| compound | symmetry | method | remark | result |
|---|---|---|---|---|
| Li4WO4 | I4/m | GGA-PBE | - | calculated band gap 0.0 eV |
| ZrCl3 | P6_3/mcm | vdW-DF | doubtful | density of states within about 0.4 eV of the Fermi energy 0.257 states/eV per atom |